First-principles data

Task: estimate the PBEsol result for PbSr<sub>3</sub>S<sub>4</sub> (space group P4/mmm).
Answer: calculated band gap E<sub>g</sub> 1.24 eV

Task: estimate the HSE06 result for K<sub>4</sub>SeTe (space group R-3m) (in the Rb<sub>4</sub>SeTe lattice).
Answer: calculated band gap E<sub>g</sub> 2.46 eV

Task: estimate the HSE06 result for K<sub>2</sub>FeGeTe<sub>4</sub> (space group I-42m) (ε_[001] = +1%, uniaxial).
Answer: calculated band gap E<sub>g</sub> 1.03 eV

Q: What does vdW-DF-cx give for Ca<sub>2</sub>Pb<sub>3</sub>Bi<sub>2</sub>O<sub>2</sub> (space group P-4m2)?
A: The calculated band gap E<sub>g</sub> is 0.00 eV.

Task: estimate the rev-vdW-DF2 result for Ru<sub>2</sub>AuGa<sub>4</sub> (space group I4/mmm).
Answer: calculated band gap E<sub>g</sub> 0.00 eV

Q: What does HISS give for BaSrMgB<sub>2</sub>O<sub>6</sub> (space group Cm)?
A: The calculated band gap E<sub>g</sub> is 7.43 eV.

Task: estimate the HSE06 result for Ga<sub>2</sub>Al<sub>3</sub>PSb<sub>4</sub> (space group R3m) (+1.5% shear, axes [0001] and [11-20]).
Answer: calculated band gap E<sub>g</sub> 0.66 eV

Task: estimate the PBEsol+D3(BJ) result for GaP.
Answer: calculated band gap E<sub>g</sub> 1.47 eV
As measured, it has a band gap of 2.3 eV (zinc-blende, indirect).